DFT results

crystal	symmetry	case	method	atomic volume [Å³ per atom]
SrCuO$_{6}$I	P-31c, #163	ε$_{biax}$ = -2% in the (0001) plane	DFT-r2SCAN	13.4